Crystal & Space group & System & Theory & Calculated energy band gap [eV] \\
\hline
PbAt2 & R-3m & sheet, 1 layer & HISS+SOC & 1.47 \\